Calculated properties

crystal; space group; system; functional; remark; result
AgCu2PS4; Pmn2_1, no. 31; -; MN12-SX; -; "calculated maximum gap around the Fermi energy 2.596 eV; calculated electronic gap between occupied and empty levels 2.596 eV"
Ru4Ta3NbC6; P1; -; DFT-r2SCAN; -; average nearest-neighbor distance around Nb (CN = 5) 2.235 Å
Mg-Ni-Pd-Ga compound Mg3Ni2PdGa3; P-6, no. 174; -; r2SCAN-L; -; E_f -0.4 eV/atom
zirconium germanide Zr2Ge; P-62m, no. 189; -; SevenNet-l3i5 (machine-learned potential); -; "elastic constant C44 50.21 GPa; ν (Hill average) 0.367; longitudinal wave velocity of the polycrystalline aggregate 4.845 km s⁻¹; polycrystalline transverse sound velocity 2.219 km s⁻¹; Debye temperature (elastic) 271.9 K"
potassium silver titanium selenide K2Ag2TiSe4; C222, no. 21; neutral selenium antisite on the silver site (Se_Ag) (site 2 of 2), 36-site supercell; SOGGA; -; "total magnetization of the cell 0.997 μ_B; largest local magnetic moment (spin contribution) 0.165 μ_B"
Nb-Ru-Ir compound Nb4Ru5Ir; P-1, no. 2; (001) face, film 12.2 angstroms in thickness; DFT (LDA); -; calculated band-gap energy 0.0 eV
sodium uranium oxide Na4UO5; I4/m, no. 87; (001) face, film 9.2 angstroms in thickness; DFT-r2SCAN; -; ionization energy 4.3 eV
CaLaYAg; P4mm; -; optB88-vdW; doubtful; average Fermi velocity 2.443 10⁵ m/s